First-principles data

CuAgBiO₃ (Pc, No. 7) / GGA-PBEsol / average distance between Ag and its 2 nearest neighbours 2.171 Å / average distance between Cu and its 2 nearest neighbours 1.884 Å
SrCaSi4 (I-4m2) / LDA / calculated bandgap 0.00 eV
SnGeTe (P2₁/m, No. 11) / rVV10 / N(E) within ~0.4 eV of EF 0.275 states/eV per atom / Hill shear modulus 15.47 GPa / VRH-averaged elastic modulus E 40.34 GPa / energy relative to the composition-weighted average of Sn₂Te and Ge₂Te in their Cmcm forms 54.45 meV/atom / Poisson's ratio from the Hill-averaged bulk and shear moduli 0.304
(11-20)-oriented wurtzite CuH surface, 4.2-Å-thick slab / rSCAN / calculated bandgap 1.03 eV
(10-11)-oriented Mg₄Au₂Sn surface (R-3m, No. 166), 11.9-Å-thick slab / MS-PBEl / electron work function 3.60 eV
SiGeO₄ (C2, No. 5) / MACE-MPA-0 (machine-learned potential) / formation energy per atom -2.36 eV/atom
(001)-oriented NaVF₄ surface (P2₁/c, No. 14), 7.3-Å-thick slab / r²SCAN / ionization potential (IP) 4.75 eV
UNiPt₄ (F-43m, No. 216) / rVV10 / average volume per atom 17.7 Å³/atom
Ca₂SnS₄ (Pbam, No. 55) / GGA-PBEsol / average volume per atom 22.2 Å³/atom
HfPd₂Au (P4/mmm, No. 123) / MACE-MPA-0 (machine-learned potential) / B0 164 GPa
AgCdHgBSe₄ (I-4, No. 82) / TASK / electron band mass 0.10 m_e
Sc3Pd2Al3Si (P-62m) / PET-MAD-S 1.6 (machine-learned potential) / Hill shear modulus 46.19 GPa / VRH-averaged elastic modulus E 119.8 GPa / elastic stiffness c11 169.8 GPa / elastic stiffness c12 56.57 GPa / elastic stiffness c13 82.98 GPa / elastic stiffness c33 109.2 GPa
(110)-oriented Zr₃Au surface (P4/mmm, No. 123), 11.3-Å-thick slab / r²SCAN / mean nearest-neighbour distance 2.955 Å / distance between the top and bottom atomic planes of the slab 9.073 Å / shortest nearest-neighbor distance 2.878 Å
Ga₃AlAs₃Sb (Cm, No. 8) / HSE / threshold energy for strong absorption (10 per micrometer) 2.442 eV / reflectivity at 589 nm 33.94 % / n at 589 nm 3.780 / extinction coefficient at 589 nm 0.205 / n at 193 nm 1.512 / extinction coefficient at 193 nm 2.856
(010)-oriented PbSnSSe surface (Cm, No. 8), 18.8-Å-thick slab / r²SCAN / ionization potential (IP) 4.53 eV
Sc₄FeRh₃ (I4/mmm, No. 139), neutral scandium antisite on the rhodium site (ScRh) (site 2 of 2), 32-atom cell, μi = μi(pure element) / r2SCAN+SOC / formation energy E_f 3.10 eV